Computed values

crystal, space group, system, method, result, measured
ferrotapiolite (iron(II) tantalate), -, -, r2SCAN+U and HSE06, highest polar LO phonon frequency 876 cm⁻¹, -
triclinic Bi1 Ca1 O6 Sr1 Y1, "P-1, #2", temp. 300 K, DFT (r2SCAN), phonon thermal conductivity along the a axis 2.3 W/m-K; κL along b 2.1 W/m-K; lattice thermal conductivity along [001] 2.4 W/m-K, -
hexagonal Er3 Ga1 Ni1 S7, "P63, #173", temp. 600 K, DFT (r2SCAN), phonon frequency at 50% of cumulative κ_lat (grain size 100 nm) 39 cm⁻¹; phonon frequency at 90% of cumulative κ_lat (grain size 100 nm) 106 cm⁻¹, -
tetragonal calcium tungstate, -, -, DFT (r2SCAN), rms displacement of Ca along c at 298 K 0.083 Å; u_rms of Ca perpendicular to c at 298 K 0.086 Å; rms displacement of W along c at 298 K 0.087 Å; u_rms of W perpendicular to c at 298 K 0.071 Å; rms displacement of O along c at 298 K 0.098 Å; u_rms of O perpendicular to c at 298 K 0.096 Å, -
tetragonal Ag2 Al1 B1 Se4, "I-4, #82", -, DFT (r2SCAN), single-crystal elastic constant C16 0.0 GPa, -
monoclinic Ag2 Ba3 S4, "C2/m, #12", temp. 300 K, r2SCAN+rVV10, phonon frequency at 50% of cumulative κ_lat (grain size 100 nm) 45 cm⁻¹; phonon frequency at 90% of cumulative κ_lat (grain size 100 nm) 118 cm⁻¹, -
V2O5, C2/m, -, r2SCAN+rVV10, dω_max/dP -10.1 cm-1/GPa; Grüneisen parameter of the highest-frequency mode -0.47; lowest Grüneisen parameter among modes from 50 cm-1 upward -0.47; B0 48 GPa, V2O5 (Pmmn): bulk modulus = 50 GPa
monoclinic Ba2 O5 Y2, "C2/m, #12", -, DFT (r2SCAN), highest polar LO phonon frequency 562 cm⁻¹, -
orthorhombic Ca2 Hf1 O4, "Pbam, #55", -, DFT (r2SCAN), E_coh with spin-orbit coupling 6.60 eV atom⁻¹, -
hexagonal Al1 La3 Se7 V1, "P63, #173", -, r2SCAN+rVV10 and HSE06, total (electronic + ionic) dielectric constant 15.2, -
tetragonal Ge2 Rh2 Sr1, "I4/mmm, #139", -, DFT (r2SCAN), λep 0.21; relative contribution of the three lowest phonon branches to λ 42 %; critical temperature for superconductivity 0.00 K; anisotropic Tc 0.00 K; γ (with electron-phonon mass enhancement) 3.7 mJ/(K² mol of formula units); total density of states at EF (spin up + spin down) 0.26 per eV per atom, -
cubic ordered Mg0.125Cd0.875Te, "F-43m, #216", -, r2SCAN+rVV10, phonon cut-off frequency ν_max 258 cm⁻¹; highest LO phonon frequency at Γ 256 cm⁻¹; first moment of the normalized phonon density of states 109 cm⁻¹; Debye temperature from the mean phonon frequency 208 K; widest phononic band gap 82 cm⁻¹; vibrational zero-point energy 20.2 meV atom⁻¹, -